When the La<sub>Zr</sub>-Ti<sub>Hf</sub> complex in HZO (Pc) (polar orthorhombic phase, Hf and Zr in alternate (001) planes, charge -2, spin 1/2, about C1 symmetry, nucleus: O with 1 Hf at 2.08 Å, 2 Zr at 2.08 to 2.19 Å and 1 Ti at 2.48 Å, 2.48 Å from the atom with the most spin) is calculated with HSE06, the isotropic ¹⁷O hyperfine coupling a is -3.08 MHz, the axial ¹⁷O hyperfine coupling b (A∥ = a + 2b) is -0.96 MHz, the quadrupole coupling eQVzz/h of ¹⁷O is -1.17 MHz, the field-gradient asymmetry η is 0.64 and the net spin on the atom (in its Voronoi cell) is 0.008 electrons.
When the S<sub>O</sub>-S<sub>O</sub> complex in monoclinic hafnium oxide (P2<sub>1</sub>/c) (charge +1, spin 1/2, on the O site with 3 Hf at a mean 2.08 Å and the O site with 3 Hf at a mean 2.08 Å, about C1 symmetry, nucleus: O with 4 Hf at 2.14 to 2.26 Å, 2.97 Å from the atom with the most spin) is calculated with PBEsol on HSE06 geometries (remark: this charge is never the stable one), the isotropic ¹⁷O hyperfine coupling a is -8.42 MHz, the axial ¹⁷O hyperfine coupling b (A∥ = a + 2b) is -2.53 MHz and the net spin on the atom (in its Voronoi cell) is 0.020 electrons.
We ran r²SCAN on HSE06 geometries on the Si<sub>Al</sub>-Zn<sub>Al</sub> complex in alpha-alumina (charge +1, spin 1/2, about C1 symmetry, nucleus: O with 3 Al at 1.87 to 1.94 Å and 1 Zn at 2.06 Å, 2.56 Å from the atom with the most spin) (remark: in a test radical the isotropic part was over 25% off the all-electron value) and found that its isotropic ¹⁷O hyperfine coupling a is -32.8 MHz and its axial ¹⁷O hyperfine coupling b (A∥ = a + 2b) is -29.3 MHz.
We ran PBEsol on HSE06 geometries on Ge on Zr's site next to Hf on Zr's site in monoclinic ZrO2 (P21/c) (charge -1, spin 1/2, about C1 symmetry, nucleus: O with 3 Zr at 2.10 to 2.21 Å, 2.46 Å from the atom with the most spin) (remark: this charge is never the stable one) and found that its isotropic ¹⁷O hyperfine coupling a is -27.9 MHz, its axial ¹⁷O hyperfine coupling b (A∥ = a + 2b) is -7.43 MHz, its quadrupole coupling eQVzz/h of ¹⁷O is -0.95 MHz and its net spin on the atom (in its Voronoi cell) is 0.060 electrons.